CuInBrI3 [P1], Se substituting for I (site 3 of 3), 1 in 15
functional: PBEsol+D3(BJ)
theoretical maximum bandgap in the neighbourhood of the Fermi energy: 1.231 eV
theoretical HOMO-LUMO energy gap ΔEHL: 0.021 eV

Mg2Rh2Sr [P4/mbm]
functional: PBEsol
remark: without LO-TO splitting
ω_max(Γ): 303 cm^-1

CuInY4 [P21/m]
functional: PET-OMat-S (machine-learned potential)
cell volume per atom: 27.0 A^3/atom

YRu2GeC [Cmcm]
functional: PBEsol
B0: 187 GPa

NiTeO [P4/nmm], N substituting for O, 12.5% N
functional: HISS
remark: doubtful: it relaxed to a cell whose proportions differ from the given one's by over 8%
N(E) within ~0.4 eV of EF: 0.155 states/eV per atom

ordered Cd0.75Hg0.25Se (110) surface [Pmc21], 11.3 Å thick film
functional: r²SCAN
electron affinity (EA): 4.46 eV

CoCu2Ni2 (0001) surface [P-3m1], 10.2 Å thick film
functional: HSE06
remark: doubtful: the cells may be in different spin or electronic states, so their differences needn't come from the stated change
net magnetic moment μ: 0.64 μ_B/atom

Ga4Al2P3Sb3 [P3m1], Pb substituting for Ga (site 2 of 4), 1 in 12
functional: r²SCAN
cell parameter a: 4.141 Å
cell length c: 20.30 Å
mean distance between the dopant and its 4 nearest neighbours: 2.792 Å
change in cell volume per atom: 2.318 %

tavorite-type HFeSO5 [C2/c], neutral S vacancy, 32-atom cell
functional: rMS-RPBEl
remark: not the ground state
theoretical maximum bandgap in the neighbourhood of the Fermi energy: 0.219 eV
theoretical HOMO-LUMO energy gap ΔEHL: 0.000 eV

ordered Sn0.1Ge0.9 [Imm2], neutral interstitial oxygen atom, 30-atom host supercell
functional: r²SCAN
maximum atomic displacement in the host lattice: 0.437 Å

Hf3Zr3CN5 [Pmm2], O substituting for N (site 3 of 5), 1 in 10
functional: OFR2
remark: doubtful: it includes the strain energy of another functional's geometry
energy of substitution: -1.26 eV

Ag2S2Sr [I41/amd]
functional: r²SCAN
cell parameter a: 6.100 Å
cell length c: 12.84 Å